DFT results

We ran r2SCAN on monoclinic Cs1 F1 O7 P2 Si1 [P2₁] (remark: without LO-TO splitting) and found that its ω_max(Γ) is 1276 1/cm. When Na2MnP2O7 [P-1] is calculated with r2SCAN+U (remark: without LO-TO splitting), the ω_max(Γ) is 1199 1/cm. We ran r2SCAN+U on MgAlVO4 [Imma] (remark: has imaginary modes; without LO-TO splitting) and found that its ω_max(Γ) is 748 1/cm. We ran r2SCAN+rVV10 on orthorhombic barium antimonide (Ba₅Sb₄) [Cmce] (remark: without LO-TO splitting) and found that its ω_max(Γ) is 159 1/cm. When monoclinic C₄H₈MnN₂O₆ [C2/c] is calculated with r2SCAN+U+rVV10 (remark: without LO-TO splitting), the ω_max(Γ) is 3342 1/cm. When orthorhombic B1 Ba1 Bi1 O4 [Pnma] is calculated with r2SCAN (remark: without LO-TO splitting), the ω_max(Γ) is 1302 1/cm. We ran r2SCAN+rVV10 on SrSn3Te4 [P4/mmm] (remark: has imaginary modes; without LO-TO splitting) and found that its ω_max(Γ) is 157 1/cm. We ran r2SCAN on trigonal calcium hafnium iridium oxide (CaHfIrO₆) [P3̄1c] (remark: without LO-TO splitting) and found that its ω_max(Γ) is 705 1/cm. When Cu4SiP8 [I41/a] is calculated with r2SCAN (remark: without LO-TO splitting), the ω_max(Γ) is 514 1/cm. When monoclinic potassium nickel technetium oxide (KNiTc₂O₈) [C2/m] is calculated with r2SCAN+U (remark: has imaginary modes; without LO-TO splitting), the ω_max(Γ) is 937 1/cm. When La2ZnPtO6 [R-3] is calculated with r2SCAN (remark: without LO-TO splitting), the ω_max(Γ) is 662 1/cm. We ran r2SCAN+rVV10 on wurtzite magnesium selenide [P6₃mc] (remark: without LO-TO splitting) and found that its ω_max(Γ) is 300 1/cm. We ran r2SCAN on orthorhombic As1 B1 Ba1 F10 [Pnma] (remark: has imaginary modes; without LO-TO splitting) and found that its ω_max(Γ) is 1112 1/cm. We ran r2SCAN+U on monoclinic Ca1 La1 Mn1 Mo1 O6 [Pc] (remark: without LO-TO splitting) and found that its ω_max(Γ) is 703 1/cm. We ran r2SCAN on orthorhombic B3 F1 Mg5 O9 [Pnma] (remark: without LO-TO splitting) and found that its ω_max(Γ) is 1326 1/cm. When orthorhombic barium strontium manganese telluride (BaSrMnTe₃) [Cmcm] is calculated with r2SCAN+rVV10 (remark: without LO-TO splitting), the ω_max(Γ) is 200 1/cm.